DFT results

Crystal; Symmetry; System; Theory; Remark; Isotropic part of the ¹⁷O hyperfine tensor [MHz]; ¹⁷O dipolar hyperfine coupling T (A∥ = a_iso + 2T) [MHz]; ¹⁷O quadrupolar coupling constant CQ [MHz]; Site spin magnetisation (Voronoi-cell integration) [electrons]
quartz (SiO2); P3221, trigonal; V_Si–V_O, charge +1, spin 1/2, about C1 symmetry, nucleus: O with 1 O at 1.32 Å and 1 Si at 1.90 Å, part of the defect and with the most spin; PBEsol on HSE06 geometries; this charge is never the stable one; -26.2; -77.6; -13.6; 0.446